Simulation summary

optB86b-vdW gives tetragonal TlAuS$_{2}$ (space group I$\bar{4}$2d) a density of 7.55 g/cm³, an energy above competing phases of 209 meV/atom and a states at Fermi level of 0.08 per eV per atom. r2SCAN gives rock-salt ScN (space group Fm-3m) a density of 4.30 g/cm³, an energy above competing phases of -280 meV/atom and a cohesive energy of 6.59 eV/atom. As measured, it has a density of 4.21 g/cm³ (B1) and a cohesive energy of 6.7 eV per atom (rock-salt). r2SCAN+U+rVV10 predicts that trigonal Mg$_{3}$Si$_{2}$O$_{5}$Cl$_{4}$ (space group P31m) has a density of 2.79 g/cm³. r2SCAN gives hexagonal FeAl$_{3}$N$_{4}$ (space group P6$_{3}$mc) a density of 3.73 g/cm³, an energy above competing phases of 74 meV/atom and a cohesive energy of 5.51 eV/atom. PBEsol predicts that rhombohedral NbRu$_{3}$RhGa$_{3}$ (space group R$\bar{3}$m) has a density of 10.59 g/cm³, an energy above competing phases of 51 meV/atom and a states at Fermi level of 0.38 per eV per atom. r2SCAN gives trigonal Mg(BF$_{4}$)$_{2}$ (magnesium fluoroborate) (space group P$\bar{3}$m1) a density of 2.57 g/cm³, an energy above competing phases of -42 meV/atom and a cohesive energy of 5.21 eV/atom. r2SCAN gives NaYAg3Sc3S8 (space group R-3m) a density of 4.29 g/cm³ and a cohesive energy of 4.67 eV/atom. r2SCAN+rVV10 gives trigonal Ag$_{2}$MgTe$_{2}$ (space group P$\bar{3}$m1) a density of 6.63 g/cm³, an energy above competing phases of 41 meV/atom and a cohesive energy of 3.05 eV/atom. r2SCAN gives orthorhombic NaSr$_{3}$Si$_{4}$ (space group Pmm2) a density of 3.07 g/cm³, an energy above competing phases of 18 meV/atom, a cohesive energy of 3.57 eV/atom and a states at Fermi level of 0.24 per eV per atom. r2SCAN predicts that Sr2AlIrO6 (space group Fm-3m) has a density of 7.11 g/cm³, an energy above competing phases of -12 meV/atom, a cohesive energy of 5.61 eV/atom and a states at Fermi level of 0.28 per eV per atom. rev-vdW-DF2 predicts that triclinic Hg$_{3}$S$_{2}$O$_{6}$ (space group P$\bar{1}$) has a density of 6.59 g/cm³ and an energy above competing phases of 49 meV/atom. r2SCAN gives orthorhombic Cd$_{4}$Se$_{3}$S (space group Pmn2$_{1}$) a density of 5.34 g/cm³, an energy above competing phases of 2 meV/atom and a cohesive energy of 2.63 eV/atom. r2SCAN predicts that cubic BC (space group Fm$\bar{3}$m) has a density of 3.27 g/cm³, an energy above competing phases of 1622 meV/atom, a cohesive energy of 5.35 eV/atom and a states at Fermi level of 0.21 per eV per atom. r2SCAN predicts that orthorhombic Si$_{2}$C$_{5}$ (space group Pna2$_{1}$) has a density of 2.24 g/cm³, an energy above competing phases of 1237 meV/atom and a cohesive energy of 5.71 eV/atom. r2SCAN gives orthorhombic Bi$_{2}$GeS$_{4}$ (space group Pnma) a density of 5.64 g/cm³, an energy above competing phases of 60 meV/atom and a cohesive energy of 3.21 eV/atom. r2SCAN+rVV10 predicts that cubic LiTaCoGa (space group F$\bar{4}$3m) has a density of 10.48 g/cm³ and a cohesive energy of 4.77 eV/atom. r2SCAN+rVV10 gives hexagonal ScAsSe$_{2}$S (space group P6$_{3}$/m) a density of 3.94 g/cm³, an energy above competing phases of 50 meV/atom and a cohesive energy of 4.23 eV/atom. r2SCAN gives monoclinic Bi$_{2}$In$_{3}$O$_{8}$ (space group C2/m) a density of 7.81 g/cm³, an energy above competing phases of 101 meV/atom, a cohesive energy of 4.13 eV/atom and a states at Fermi level of 0.33 per eV per atom. r2SCAN+rVV10 predicts that Y4CoSc3W4O24 (space group P1) has a density of 6.56 g/cm³, an energy above competing phases of 3 meV/atom and a cohesive energy of 6.94 eV/atom. r2SCAN predicts that Li3Ag2F4 (space group P-3m1) has a density of 5.63 g/cm³, an energy above competing phases of 9 meV/atom, a cohesive energy of 3.94 eV/atom and a states at Fermi level of 0.03 per eV per atom. r2SCAN predicts that orthorhombic Nb$_{4}$CN$_{2}$ (space group Cmmm) has a density of 8.09 g/cm³, an energy above competing phases of 63 meV/atom, a cohesive energy of 7.09 eV/atom and a states at Fermi level of 0.41 per eV per atom. r2SCAN gives tetragonal La$_{5}$Rh$_{3}$ (space group P4/ncc) a density of 7.69 g/cm³, an energy above competing phases of 10 meV/atom, a cohesive energy of 5.16 eV/atom and a states at Fermi level of 0.72 per eV per atom. r2SCAN predicts that hexagonal MoOs$_{3}$B$_{4}$ (space group P$\bar{6}$m2) has a density of 14.18 g/cm³, an energy above competing phases of 124 meV/atom, a cohesive energy of 7.05 eV/atom and a states at Fermi level of 0.38 per eV per atom. r2SCAN gives monoclinic OsSi$_{2}$S$_{2}$ (space group P2$_{1}$/c) a density of 6.40 g/cm³, an energy above competing phases of 282 meV/atom and a cohesive energy of 5.00 eV/atom.